Crystal & Symmetry & Case & Functional & Remark & ω$_{max}$(Γ) [cm^-1] \\
\hline
Hf$_{2}$SnS$_{6}$ (hafnium tin sulfide) & P$\bar{3}$m1 & external pressure of 0.5 GPa & PET-MAD-S 1.6+D3(BJ) (machine-learned potential) & without LO-TO splitting & 371 \\
Cu3Au-type Pt$_{3}$Cd & - & lattice fixed to that of Pt$_{3}$In & PBEsol & without LO-TO splitting & 191 \\
LiNbRhIn & F-43m & - & PET-OMat-S (machine-learned potential) & without LO-TO splitting & 394 \\
intermetallic TaCu & P$\bar{6}$m2 & - & PBEsol & without LO-TO splitting & 215 \\